Simulation summary

DD-r2SCANH run on ZnAl2SiN4 [I-42m], on the lattice of ZnAl2GeN4 finished: calculated band gap = 5.3 eV
OFR2 run on LiAg2 [Fd-3m, cubic] finished: heat of formation = -0.1 eV/atom
r2SCAN run on Zr2V4TaMoGe4 [I4mm] finished: heat of formation = -0.5 eV/atom
MACE-MPA-0 (machine-learned potential) run on SrRh2SiGe [Fmm2, orthorhombic], Fmm2 configuration finished: B0 = 75 GPa